Calculations on the encounter complex in the gas-phase protolytic reaction of WOF<sub>4</sub> with PH<sub>3</sub> yielding WO(PH<sub>2</sub>)F<sub>3</sub> and HF (singlet state) with ωB97X-D3(BJ) yield a W-F distance (bond that the reaction breaks) of 1.86 Å, a W-F Mayer bond order (bond that the reaction breaks) of 0.99, a H-P distance (bond that the reaction breaks) of 1.41 Å, a H-P Mayer bond order (bond that the reaction breaks) of 0.97, a W-P distance (bond that the reaction forms) of 2.85 Å and a W-P Mayer bond order (bond that the reaction forms) of 0.31. Calculations on the first-order saddle point on the gas-phase ligand-exchange pathway from WOF<sub>4</sub> + SiH(CH<sub>3</sub>)<sub>3</sub> to WH(O)F<sub>3</sub> + SiF(CH<sub>3</sub>)<sub>3</sub> (S = 0 pathway) with ωB97X-D3(BJ) yield a W-F distance (breaking bond) of 2.09 Å, a W-F Mayer bond order (breaking bond) of 0.43, a Si-H distance (breaking bond) of 1.75 Å, a Si-H Mayer bond order (breaking bond) of 0.38, a W-H distance (forming bond) of 1.81 Å and a W-H Mayer bond order (forming bond) of 0.54. Calculations on the reactant complex of the gas-phase ligand exchange WOF4 + SiH2Cl2 → WH(O)F3 + SiHCl2F (singlet) with ωB97X-D3(BJ) yield a W-F distance (bond that the reaction breaks) of 1.87 Å, a W-F Mayer bond order (bond that the reaction breaks) of 0.93, a Si-H distance (bond that the reaction breaks) of 1.47 Å, a Si-H Mayer bond order (bond that the reaction breaks) of 0.95, a W-H distance (bond that the reaction forms) of 3.76 Å and a W-H Mayer bond order (bond that the reaction forms) of 0.00. With ωB97X-D3(BJ), we obtain for the first-order saddle point on the gas-phase ligand-exchange pathway from WOF<sub>4</sub> + BCl<sub>3</sub> to WOClF<sub>3</sub> + BCl<sub>2</sub>F (step 1 of 2 on the singlet surface) a W-F distance (bond that the reaction breaks) of 1.97 Å, a W-F Mayer bond order (bond that the reaction breaks) of 0.62, a B-Cl distance (bond that the reaction breaks) of 1.86 Å, a B-Cl Mayer bond order (bond that the reaction breaks) of 0.98, a W-Cl distance (bond that the reaction forms) of 2.72 Å and a W-Cl Mayer bond order (bond that the reaction forms) of 0.33. With ωB97X-D3(BJ), we obtain for the gas-phase ligand exchange WHF5 + AlH3 → WH2F4 + AlH2F a W-F distance (reacting bond in the first reactant) of 1.84 Å, a W-F Mayer bond order (reacting bond in the first reactant) of 1.08, a Hirshfeld charge on the W in the first reactant of 0.91 e, a Al-H distance (reacting bond in the second reactant) of 1.59 Å, a Al-H Mayer bond order (reacting bond in the second reactant) of 0.95 and a Hirshfeld charge on the Al in the second reactant of 0.49 e. Calculations on the WO(OH)3F + H2O → WO(OH)4 + HF protolysis transition state in the gas phase (singlet PES) with ωB97X-D3(BJ) yield a W-F distance (breaking bond) of 2.43 Å, a W-F Mayer bond order (breaking bond) of 0.24, a H-O distance (breaking bond) of 1.27 Å, a H-O Mayer bond order (breaking bond) of 0.42, a W-O distance (forming bond) of 2.09 Å and a W-O Mayer bond order (forming bond) of 0.67.